Simulation summary

With r2SCAN+rVV10//rev-vdW-DF2, we obtain for the step in which adsorbed CH3CH and adsorbed O react to give adsorbed CH2CH and adsorbed OH on Rh(100) (remark: not checked against measurements) a reaction energy with each species adsorbed separately of -0.35 eV.
With PBE0-D3(BJ) on r2SCAN+rVV10 geometries, we obtain for the reaction Si-O + HCl → Si-Cl + H-O of one molecule with one Si-O bond in MgSiO3 with an amorphous structure (for one 1.57 Å Si–O bond chosen for a low-energy transition state, attacked Si bonded to 4 O, leaving O bonded to 1 Si and 1 Mg with a bond angle of 117°) (remark: the same calculation in r2SCAN+rVV10 missed its lab check on reaction energies; a learned potential made the glass; other bonds change too; the search is unsure in glasses with a metal; the molecule splits at another bond first; the attacked bond doesn't fully break) an energy of the product minus that of the free molecule plus the empty glass of 1.02 eV.
Calculations on the reaction Hf(CH3)2Cp2* → Hf(cyclo[CCHCHCHCH])(CH3)2(Cp)* + H* on Hf/N-terminated HfN(100) with optB88-vdW//rev-vdW-DF2 (remark: this method puts whole depositions too far uphill; an adsorbed state has a lower form, perhaps behind a barrier) yield a reaction energy with each species adsorbed separately of -1.91 eV.
Calculations on c-[CCH2CH2CHCHCHCH2CH]* + O* → c-[CCH2CH2CCHCH2CHCH]* + OH* on Ir(100) with RPBE//rev-vdW-DF2 (remark: not checked against measurements) yield a reaction energy with each species adsorbed separately of -0.15 eV.
With HSE06-D3(BJ)//r2SCAN+rVV10, we obtain for the reaction Br* + H* → HBr(g) (recombinative desorption) at two top atoms that face each other across a trough (Si-Br and Si-H) on Si(110) with H termination away from the reaction site (periodic surface cell, 1.25 nm²) (remark: not checked against measurements) a ΔE_rxn (separated products) of 3.24 eV, a reaction energy, final state = products on the surface before desorption of 2.89 eV and an energy of desorption of the gaseous product of 0.35 eV.
With RPBE//r2SCAN+rVV10, we obtain for the etch step (*Ge)(*GeH)2Ge• + FNO(g) → (*Ge)(*GeH)2GeF + NO(g) (the dangling bond taking F from FNO) on hydrogen-terminated germanium (110) with one Ge-H bond per top-layer atom (supercell cross-section 1.36 nm²) (remark: not checked against measurements) an energy of the separated products relative to the separated reactants of -1.59 eV, an energy change on forming the adsorbed products from the separated reactants of -1.59 eV and a desorption energy E_des of the volatile product of 0.00 eV.
Calculations on the reaction SiC(CH3)(NCH3)2* → Me-amd* + Si* on Ni/Si-terminated NiSi(010) (axes b < a < c) (Me-amd: N,N'-dimethylacetamidinate) with optB88-vdW//rev-vdW-DF2 (remark: not checked against measurements; the surface itself rearranges; a pose that displaces a surface atom is lower) yield a reaction energy with each species adsorbed separately of -1.06 eV.
With PBE0-D3(BJ) on r2SCAN+rVV10 geometries, we obtain for the reaction Si-C + HCl → Si-Cl + H-C of one molecule with one Si-C bond in hydrogenated amorphous silicon carbonitride (SiCN:H) with 21% H (modelled as Si46N32C26H28) (lowest found in a search over such bonds) (remark: the same calculation in r2SCAN+rVV10 missed its lab check on reaction energies; the glass is a bond-switching model; this glass's gap and easiest reactions may be those of defects; may be too high, as the bonds picked for it gave no value) an energy of the product minus that of the free molecule plus the empty glass of -1.50 eV.